Calculated properties

## hexagonal NbCu2(11-20) surface (P6/mmm, no. 191), 10.6 Å thick
DFT-r2SCAN results
DOS near E_F (about ±0.2 eV): 0.736 states/eV per atom